orthorhombic AuMn$_{2}$TiO$_{4}$ (space group Pmmm, no. 47) by MACE-MPA-0 (machine-learned potential) (remark: without LO-TO splitting) -> highest zone-center phonon frequency 603 cm⁻¹